First-principles data

With HSE06, we obtain for AgInSSe (Cc) an Ag–neighbour distance averaged over the 4 closest atoms of 2.630 angstrom.